AuCu3-type Tl3Tb | DFT-r2SCAN | L* (CIELAB colour): 88 | CIELAB a* (+ red, − green): 0.00 | CIELAB b* (+ yellow, − blue): 6 | chroma in the CIE L*a*b* colour space: 6
V7Cu2S12 (#2) | DFT-r2SCAN | copper site moment: -0.11 Bohr magnetons
Sc6As2PS3 (#12) | DFT-r2SCAN | number of electrons in occupied 3d states per Sc atom: 1.9 | normalized first moment of the occupied Sc 3d projected density of states about E_F: -3.47 eV | number of electrons in occupied 4s states per As atom: 1.6 | normalized first moment of the occupied As 4s projected density of states about E_F: -11.63 eV | number of electrons in occupied 4p states per As atom: 4.1 | normalized first moment of the occupied As 4p projected density of states about E_F: -3.42 eV
Eu2PI (R-3m) | r2SCAN+rVV10 | imaginary dielectric function ε_2 (interband only) at 0.5 eV: 15 | imaginary dielectric function ε_2 (interband only) at 0.75 eV: 9.3 | imaginary dielectric function ε_2 (interband only) at 1 eV: 5.3 | imaginary dielectric function ε_2 (interband only) at 1.25 eV: 2.4 | imaginary dielectric function ε_2 (interband only) at 1.5 eV: 1.9 | imaginary dielectric function ε_2 (interband only) at 2 eV: 2.5